Computed values

We ran r2SCAN+rVV10//rev-vdW-DF2 on CH4 adsorbed on Cu(111) (remark: the same calculation in rev-vdW-DF2 missed its lab check) and found that its adsorption energy, with more negative values meaning stronger binding is -0.16 eV.
We ran r2SCAN+rVV10 on adsorbed HCl on amorphous SiO2 at an OH coverage of 4.1 groups per nm² (non-dissociative adsorption, θ = 0.69 nm⁻²) (remark: this method missed its lab check; one small patch, and a learned potential made the glass; the surface is metastable, as it has a lower form) and found that its Ead (negative values indicate attraction to the surface) is -0.52 eV.
When ethanethiol adsorbed on clean Ru(0001) (non-dissociative adsorption, θ = 0.99 nm⁻²) is calculated with rev-vdW-DF2 (remark: the same calculation in r2SCAN+rVV10 missed its lab check; at best metastable, as a reacted form is lower in r2SCAN+rVV10), the Ead (negative values indicate attraction to the surface) is -1.72 eV.
When Mo(NtBu)2(NMe2)2 adsorbed on bare RuO2(110) (non-dissociative adsorption, θ = 0.85 nm⁻²) is calculated with r2SCAN+rVV10 (remark: this method missed its lab check; partly dissociated, with a bond stretched by over 18%; the slab's magnetism is unchecked; the slab's magnetism is probably much exaggerated; at best metastable, as a reacted form is lower in r2SCAN+rVV10), the Ead (negative values indicate attraction to the surface) is -3.29 eV.
We ran RPBE-D3//r2SCAN+rVV10 on GaMe3 adsorbed on amorphous Al2O3 with 7.2 OH per nm² (non-dissociative adsorption, θ = 0.90 nm⁻²) (remark: not checked against measurements; one small patch, and a learned potential made the glass; the surface is metastable, as it has a lower form; a bond of the surface opens) and found that its Ead (negative values indicate attraction to the surface) is -1.06 eV.
When SiF2 adsorbed on the Co/Si termination of CoSi(100) is calculated with optB88-vdW//rev-vdW-DF2 (remark: the same calculation in rev-vdW-DF2 missed its lab check), the adsorption energy, with more negative values meaning stronger binding is -2.11 eV and the E_form (ref. HF(g), SiH4(g), H2(g)) is -3.30 eV.
We ran rev-vdW-DF2 on SiH2I2 adsorbed on Si-terminated MnP-type RhSi(011) (axes b < a < c) precovered with 1.9 acac per nm² (1.58 nm² cell, acac: acetylacetonate) (remark: this method missed its lab check on clean surfaces; an adsorbed state may be short-lived; it may split as it lands) and found that its adsorption energy, with more negative values meaning stronger binding is -0.90 eV.
We ran r2SCAN+rVV10 on H2S adsorbed on amorphous Si3N4 with 4.3 F and 4.3 NH per nm² (coverage 0.86 per nm², intact) (remark: not checked against measurements; one small patch, and a learned potential made the glass; the surface is metastable, as it has a lower form) and found that its Ead (negative values indicate attraction to the surface) is -0.42 eV.
When acetylacetone (enol) adsorbed on hydroxylated wurtzite ZnO(10-10), with 3.0 terminal OH, 3.0 bridging OH and 3.0 H2O per nm² (non-dissociative adsorption, θ = 0.75 nm⁻²) is calculated with rev-vdW-DF2//r2SCAN+rVV10 (remark: not checked against measurements; at best metastable, as a reacted form is lower in r2SCAN+rVV10), the Ead (negative values indicate attraction to the surface) is -0.58 eV.
When atomic Cl adsorbed on hydroxylated bixbyite Y2O3(111), with 3.1 bridging OH per nm² (coverage 0.52 per nm²) is calculated with RPBE-D3//r2SCAN+rVV10 (remark: not checked against measurements; the gap nearly closes, so it's sensitive to the cell and method), the Ead (negative values indicate attraction to the surface) is -2.17 eV and the binding energy relative to ½ Cl2 (negative = more stable than ½ Cl2) is -0.87 eV.
When N2O on mono-H-terminated Ge(100)-(2×1), both dimer atoms carrying one H each (non-dissociative adsorption, θ = 0.78 nm⁻²) is calculated with RPBE-D3//r2SCAN+rVV10 (remark: not checked against measurements), the Ead (negative values indicate attraction to the surface) is -0.16 eV.
We ran HSE06-D3//r2SCAN+rVV10 on Cl2 adsorbed on fluorinated monoclinic HfO2(001) with 7.6 bridging F per nm² (non-dissociative adsorption, θ = 0.95 nm⁻²) (remark: not checked against measurements; one of several forms of this termination; the surface is metastable, as it has a lower form) and found that its Ead (negative values indicate attraction to the surface) is -0.57 eV.
When SiH3(NiPr2) on freestanding 1L-WSe2 (non-dissociative adsorption, θ = 0.66 nm⁻²) is calculated with r2SCAN+rVV10 (remark: not checked against measurements), the Ead (negative values indicate attraction to the surface) is -0.53 eV.
We ran rev-vdW-DF2 on CH3CCC(CH3)O adsorbed on the (100) facet of RuAl with Al as the terminating layer (remark: this method missed its lab check) and found that its adsorption energy, with more negative values meaning stronger binding is -2.94 eV and its E_form (ref. CH4(g), H2O(g), H2(g)) is 4.52 eV.
We ran vdW-DF2 on HF adsorbed on TiN(111), with a full layer of F in the places of the next N (coverage 1.08 per nm², intact) (remark: not checked against measurements; an idealized termination) and found that its Ead (negative values indicate attraction to the surface) is -0.15 eV.
We ran optB88-vdW//rev-vdW-DF2 on Rh(acac)3 adsorbed on Rh(111) precovered with 2.5 CH3 per nm² (1.57 nm² cell, acac: acetylacetonate) (remark: the same calculation in rev-vdW-DF2 missed its lab check on clean surfaces; the search may have missed a lower arrangement of the layer) and found that its adsorption energy, with more negative values meaning stronger binding is -2.72 eV and its E_ads − E_ads(clean surface), positive if weaker is -0.20 eV.